According to SG4, the (001) CdNaAs surface (Pnma, orthorhombic) (4.0 Å film) has an electron affinity of 2.41 eV.

According to PBEsol+D3, the (100) Al2InSb3 surface (C2, monoclinic) (6.7 Å film) has an electron affinity of 4.56 eV.

According to SG4, the (110) Bi2Si2O7 surface (C2/m, monoclinic) (16.7 Å film) has an electron affinity of 3.62 eV.

According to r2SCAN+rVV10, the (100) surface of NaNiO2 (Pmmn) (4.2 Å film) has an electron affinity of 4.00 eV.

According to WC, the (11-20) BeK4P2 surface (R-3m, rhombohedral) (13.8 Å film) has an electron affinity of 2.35 eV.

At the LDA level, a sheet of ScLiI4 (C2/m, monoclinic) (4 layers) shows an electron affinity of 4.87 eV.

According to LDA, a sheet of RhSbS3 has an electron affinity of 4.86 eV.

According to TASK, the (100) MgH2OCl2 surface (Pnma, orthorhombic) (13.2 Å film) has an electron affinity of 0.40 eV.

According to HSE06, the (11-20) CuLi3Cl4 surface (R3m, rhombohedral) (5.7 Å film) has an electron affinity of 1.90 eV.

At the HSE06 level, the (001) Rb4OBr2 surface (I4/mmm, tetragonal) (8.5 Å film) shows an electron affinity of 1.23 eV.

At the r2SCAN level, the (010) Ag2SiTe3 surface (Cc, monoclinic) (19.9 Å film) shows an electron affinity of 4.44 eV.

At the HSE06 level, the (010) surface of CsK2Cl3 (Immm) (9.8 Å film) shows an electron affinity of 0.94 eV.

According to HSE06, the (100) ZnBaO2 surface (Pnma, orthorhombic) (9.0 Å film) has an electron affinity of 1.51 eV.

At the PBEsol level, a sheet of Pt2S3Se shows an electron affinity of 4.53 eV.

According to PBEsol, the (100) surface of Pb2SnS3 (Immm) (4.1 Å film) has an electron affinity of 3.25 eV.

At the r2SCAN level, the (010) Mg2RaS3 surface (Immm, orthorhombic) (13.0 Å film) shows an electron affinity of 2.38 eV.